DFT results

[DFT-r2SCAN] rhombohedral ScMgPd4Sn2 in R-3m: Fermi-level DOS projected onto Sc 3d orbitals (per eV per Sc atom) = 0.68, Fermi-level DOS projected onto Pd 4d orbitals (per eV per Pd atom) = 0.23, Fermi-level DOS projected onto Sn 5s orbitals (per eV per Sn atom) = 0.057, Fermi-level DOS projected onto Sn 5p orbitals (per eV per Sn atom) = 0.58
[DFT-r2SCAN] orthorhombic Y6Ru5Rh in Immm: G = 50.9 GPa, Young's modulus (Y) = 134 GPa, Poisson's ratio = 0.31, mass density = 8.08 g cm⁻³, incompressibility K = 119 GPa, universal anisotropy = 0.44
[DFT-r2SCAN] monoclinic K3AsF6 in P2_1/c: density of states effective mass for electrons = 3.3 mₑ, CB effective density of states at 300 K = 1.5e+20 per cm³, energy offset of the second conduction band from the first = 0.00 eV, hole effective mass mh* = 8.6 mₑ, m*_DOS,h = 12 mₑ, effective density of states in the valence band at 300 K = 1.1e+21 per cm³
[DFT-HSE06] rhombohedral C15H21Br3 in R3: computed electronic band gap = 4.48 eV
[r²SCAN+rVV10] Ga2SeS2 in I41md: B/G ratio = 1.45, compressional wave velocity = 4.06 km s⁻¹, transverse acoustic velocity = 2.44 km s⁻¹, average speed of sound = 2.70 km s⁻¹, Debye temperature θD = 277 K, κph,min = 0.59 W/m-K
[DFT-r2SCAN] orthorhombic Y2TiPt2In3 in Amm2: E_f = -0.83 eV atom⁻¹
[DFT-r2SCAN] orthorhombic La2Mg4NiPd in Amm2: elastic constant C11 = 74.0 GPa, elastic constant C12 = 54.0 GPa, elastic constant C13 = 29.7 GPa, elastic constant C22 = 67.2 GPa, elastic constant C23 = 44.2 GPa, elastic constant C33 = 98.2 GPa
[DFT-r2SCAN] trigonal Ac2PH2Br in P-3m1: per-atom electron population of the occupied Ac(6d) states = 1.9, per-atom electron population of the occupied Ac(5f) states = 0.4, VBM-referenced center of mass of the occupied Ac 5f partial DOS = -1.83 eV, per-atom electron population of the occupied P(3p) states = 3.8, VBM-referenced center of mass of the occupied P 3p partial DOS = -0.75 eV, per-atom electron population of the occupied H(1s) states = 1.1